Calculated properties

Compound	Space group	Case	Functional	Result
SrFeCO2	P4/mmm	-	DFT (LDA)	N(E) within ~0.2 eV of E_F 0.407 states/eV per atom; spin polarization near the Fermi level -8.82 %; largest local magnetic moment (spin contribution) 1.815 Bohr magnetons
Mg2CuO3	Immm, no. 71	[010] axis strained uniaxially by -1.6%	DFT (PBE)	N(E) within ~0.2 eV of E_F 0.547 states/eV per atom; spin polarization near the Fermi level -49.11 %; largest local magnetic moment (spin contribution) 0.388 Bohr magnetons; E_strained − E_unstrained 1.163 meV/atom; uniaxial stress (+ tensile, − compressive) -1.377 GPa